Computed values

| formula | symmetry | case | method | result |
|---|---|---|---|---|
| tetragonal Ba-122 | - | (100) facet, 5.9 Å slab | PBEsol | ⟨dNN⟩ 2.464 angstrom; separation of the film's two opposite outermost atomic planes 4.387 angstrom; minimum interatomic distance 2.246 angstrom |
| GeSi2 | P3m1 | (11-20) facet, H-terminated 3.9 Å slab | HSEsol | theoretical direct gap Eg,dir 2.831 eV |
| SnSiO4 | Cmmm | neutral Sn-on-Si antisite, 24-atom cell, from the pure elements | PBE | ΔEf 3.17 eV |
| Al4Ga2TeSe5 | - | sheet | PBEsol | theoretical E_gap 1.95 eV |